Q: What does r2SCAN+rVV10 give for C4H10CuIN2 (#12)?
A: The conduction-band effective mass at 12° from the a axis is 0.38 m_e, the electron effective mass me* along the b direction is 0.82 m_e and the electron effective mass along a direction 12° from the reciprocal axis c* is 1.3 m_e.

Q: What does r2SCAN+rVV10 give for Np2UNa2S6 (#12)?
A: The me* along a is 0.92 m_e, the electron effective mass me* along the b direction is 1.4 m_e and the effective electron mass along c* is 20 m_e.

Task: estimate the r2SCAN+U+rVV10 result for MnCuRbCl5 (#15).
Answer: effective electron mass at 15° to the [101] direction 1.1 m_e, electron effective mass me* along the b direction 1.9 m_e and effective electron mass at 6° to the [10−1] direction 4.5 m_e

Task: estimate the DFT (r2SCAN) result for ScLi3P2 (#164).
Answer: mn* parallel to the (001) plane 0.40 m_e and conduction-band effective mass along c 0.50 m_e

Q: What does r2SCAN+rVV10 give for In2SrS4 (#70)?
A: The me* along a is 0.20 m_e, the conduction-band effective mass along c is 0.39 m_e and the electron effective mass me* along the b direction is 0.40 m_e.

Task: estimate the DFT (r2SCAN) result for VPaAlO6 (#149).
Answer: mn* parallel to the (001) plane 10 m_e and conduction-band effective mass along c 20 m_e

Q: What does DFT (r2SCAN) give for Y2SrO4 (#63)?
A: The me* along a is 0.49 m_e, the electron effective mass me* along the b direction is 0.74 m_e and the conduction-band effective mass along c is 1.4 m_e.

Q: What does DFT (r2SCAN) give for AlSrTlF6 (#74)?
A: The me* along a is 0.62 m_e, the conduction-band effective mass along c is 1.2 m_e and the electron effective mass me* along the b direction is 1.3 m_e.

Q: What does DFT (r2SCAN) give for MgBa3GeN4 (#52)?
A: The electron effective mass me* along the b direction is 0.33 m_e, the conduction-band effective mass along c is 0.45 m_e and the me* along a is 0.82 m_e.

Q: What does r2SCAN+rVV10 give for DyPbKBr6 (#163)?
A: The mn* parallel to the (001) plane is 2.8 m_e and the conduction-band effective mass along c is 4.0 m_e.

Q: What does DFT (r2SCAN) give for GeTe2F12 (#58)?
A: The electron effective mass me* along the b direction is 0.93 m_e, the conduction-band effective mass along c is 1.1 m_e and the me* along a is 1.5 m_e.

Q: What does DFT (r2SCAN) give for YAcC3N6 (#146)?
A: The mn* parallel to the (001) plane is 2.4 m_e and the conduction-band effective mass along c is 0.84 m_e.